## HgAl2SnBr4 (space group C2/m)
DFT-PBEsol results
average distance between Al and its 8 nearest neighbours: 3.183 Å